crystal; space group; theory; bulk modulus B [GPa]
SrScAs; P4/nmm, no. 129; MACE-MPA-0 (machine-learned potential); 24